According to PBEsol+U, Eu2FeH6 in Fm-3m (+1% biaxial strain in the (001) plane) has a net magnetization of 1.56 μB per atom.
At the hybrid DFT (HSE06) level, manganese aluminum boride MAB phase in Cmmm (under uniaxial strain of +2% in the [100] direction) shows a net magnetization of 0.20 μB per atom.
According to DFT-LDA, TiCo2In in Fm-3m has a net magnetization of 0.23 μB per atom.
According to DFT (PBEsol), ErNbSi in P4/nmm has a net magnetization of 0.82 μB per atom.
At the HLE17 level, MnCo4Tl2In in Pmmm shows a net magnetization of 1.08 μB per atom.
At the r2SCAN+SOC level, CuNiO2 in C2/m (ε_biax = -0.5% in the (001) plane) (remark: doubtful) shows a net magnetization of 0.25 μB per atom.
According to DFT (r2SCAN), Ti5Mn3Ge4 in C2/m (remark: doubtful) has a net magnetization of 0.52 μB per atom.
At the DFT (r2SCAN) level, FeMn in Pm-3m (remark: doubtful) shows a net magnetization of 1.51 μB per atom.
In experiments on YCo (amorphous), the saturation moment per atom is 0.3 μB (film, 4.2 K). According to DFT (r2SCAN), CrB-type YCo has a net magnetization of 0.27 μB per atom.
According to DFT (PBEsol), CeNiO3 in R-3c has a net magnetization of 0.07 μB per atom.
According to DFT (r2SCAN), Sc2Mn2Ni3Rh in Fmmm has a net magnetization of 1.14 μB per atom.
When MnB (Pnma) is measured, the saturation moment per atom is 0.96 μB (0 K). According to TM, FeB-type manganese monoboride in Pnma has a net magnetization of 0.96 μB per atom.
According to DFT (PBEsol), Ag2CoAl3 in P4/mmm has a net magnetization of 0.09 μB per atom.
At the TPSS level, Bi3FeO in Pm-3m (remark: not the ground state; doubtful) shows a net magnetization of 0.47 μB per atom.
According to DFT (PBEsol), Fe5Ge in Cmmm (remark: doubtful: it relaxed to a cell whose proportions differ from the given one's by over 8%) has a net magnetization of 1.46 μB per atom.
According to TM, GdFe2Si2 in I4/mmm has a net magnetization of 1.40 μB per atom.
According to DFT-LDA, TiMn7Ge4 in C2/m has a net magnetization of 0.78 μB per atom.
At the r2SCAN+rVV10 level, CoPdNi4 in P3m1 (under uniaxial strain of +2.4% in the [11-20] direction) shows a net magnetization of 0.86 μB per atom.
According to DFT-LDA, Zr2CrN in P-3m1 has a net magnetization of 0.00 μB per atom.
According to BEEF-vdW, CrAl in Pm-3m (remark: not the ground state) has a net magnetization of 1.34 μB per atom.
At the DFT (r2SCAN) level, ZrTiVS6 in P3m1 shows a net magnetization of 0.11 μB per atom.
At the DFT (PBEsol) level, InCdVBr6 in P312 (lattice fixed to that of InMnVBr6) shows a net magnetization of 0.22 μB per atom.
At the MS-PBEl level, TaFeNiAl in I-4m2 shows a net magnetization of 0.50 μB per atom.
At the DFT (PBEsol) level, VAu in P4/nmm (at 4 gigapascals) shows a net magnetization of 0.18 μB per atom.
According to PBEsol+U+SOC, RbGdIn2I6 in R3 has a net magnetization of 0.70 μB per atom.
According to DD-r2SCANH, CaMnBr6 in C2 has a net magnetization of 0.38 μB per atom.
According to DFT (r2SCAN), SmSb2O4Br in P4/mmm has a net magnetization of 0.62 μB per atom.
According to hybrid DFT (HSE06), LaCoCd5 in P4/mmm (lattice fixed to that of LaCoIn5) (remark: doubtful: the cells may be in different spin or electronic states, so their differences needn't come from the stated change) has a net magnetization of 0.29 μB per atom.
According to DFT-LDA, MgNiO2 in I41/amd (ε_biax = +1% in the (001) plane) (remark: not the ground state) has a net magnetization of 0.24 μB per atom.
At the DFT-LDA level, MnFe2Ni in I4/mmm (ε_biax = -1% in the (001) plane) (remark: doubtful) shows a net magnetization of 0.44 μB per atom.
At the WC level, NaVCl3 in P63/mmc (remark: not the ground state) shows a net magnetization of 0.59 μB per atom.
At the rVV10 level, MnSeTe in P3m1 shows a net magnetization of 1.01 μB per atom.